Computed values

r²SCAN gives Ga2In2S5Se (C2, #5) (-1.5% strain applied along the [100] axis) a lowest zone-centre optic mode frequency (negative when imaginary) of 58.53 cm-1. GFN1-xTB (tight binding) predicts that SnSi3 (Imm2) (+1.6% uniaxial strain along [001]) has a lowest zone-centre optic mode frequency (negative when imaginary) of 37.19 cm-1. MACE-MPA-0 (machine-learned potential) gives GaInS2 (P2_1/m, #11) (under biaxial strain of +2.4% in the (010) plane) a lowest zone-centre optic mode frequency (negative when imaginary) of 22.77 cm-1. r²SCAN predicts that La2LuO6Y (P2_1/c, #14) has a lowest zone-centre optic mode frequency (negative when imaginary) of 72.82 cm-1, a direction-averaged optical dielectric constant of 4.303 and an orientationally averaged refractive index in the long-wavelength limit of 2.074.